{"compound": "Sr4HfO6", "space_group": "R-3c", "method": "DFT-r2SCAN", "mean electron mass [m_e]": 1.90}
{"compound": "FeSeS", "space_group": "P2/m", "method": "DFT-r2SCAN", "mean electron mass [m_e]": 2.40}
{"compound": "H14SiC4N2F6", "space_group": "P-1", "method": "r2SCAN+rVV10", "mean electron mass [m_e]": 1.60}
{"compound": "LiScIn4S8", "space_group": "R3m", "method": "DFT-r2SCAN", "mean electron mass [m_e]": 0.19}
{"compound": "C6H16Cl2N2Pd", "space_group": "Cc", "method": "r2SCAN+rVV10", "mean electron mass [m_e]": 4.30}
{"compound": "MgCm2VO6", "space_group": "C2/m", "method": "r2SCAN+U", "mean electron mass [m_e]": 3.30}
{"compound": "C6H6ClN3O2", "space_group": "Pc", "method": "r2SCAN+rVV10", "mean electron mass [m_e]": 6.10}
{"compound": "Dy3NTe3", "space_group": "P21/c", "method": "r2SCAN+rVV10", "mean electron mass [m_e]": 1.10}
{"compound": "AgScTe2", "space_group": "R-3m", "method": "r2SCAN+rVV10", "mean electron mass [m_e]": 0.80}
{"compound": "BaYCuTe2S", "space_group": "Cmcm", "method": "r2SCAN+rVV10", "mean electron mass [m_e]": 0.44}
{"compound": "Ba2Cu2US5", "space_group": "C2/m", "method": "DFT-r2SCAN", "mean electron mass [m_e]": 6.20}
{"compound": "RbCuBr2F", "space_group": "P21/m", "method": "r2SCAN+rVV10", "mean electron mass [m_e]": 6.10}
{"compound": "C7H12O4", "space_group": "C2", "method": "r2SCAN+rVV10", "mean electron mass [m_e]": 9.70}
{"compound": "K3CoO3", "space_group": "P63/m", "method": "r2SCAN+U", "mean electron mass [m_e]": 26.00}
{"compound": "RbSrH2F", "space_group": "P4/mmm", "method": "DFT-r2SCAN", "mean electron mass [m_e]": 0.51}
{"compound": "C10H8N2O3S", "space_group": "P-1", "method": "r2SCAN+rVV10", "mean electron mass [m_e]": 3.10}
{"compound": "Sr2MnSbO6", "space_group": "I4/m", "method": "r2SCAN+U", "mean electron mass [m_e]": 1.10}
{"compound": "magnesium orthogermanate", "space_group": "Fddd", "method": "DFT-r2SCAN", "mean electron mass [m_e]": 0.36}
{"compound": "LiTlMoO4", "space_group": "Cm", "method": "DFT-r2SCAN", "mean electron mass [m_e]": 1.70}
{"compound": "C11H8AuCl2N", "space_group": "Cc", "method": "r2SCAN+rVV10", "mean electron mass [m_e]": 4.20}
{"compound": "C11H16Cl4", "space_group": "P21", "method": "r2SCAN+rVV10", "mean electron mass [m_e]": 5.00}
{"compound": "RbK2MgCl5", "space_group": "Immm", "method": "r2SCAN+rVV10", "mean electron mass [m_e]": 0.46}
{"compound": "AuAlS2", "space_group": "R-3m", "method": "DFT-r2SCAN", "mean electron mass [m_e]": 0.33}
{"compound": "BaFeTeO6", "space_group": "P312", "method": "r2SCAN+U", "mean electron mass [m_e]": 2.00}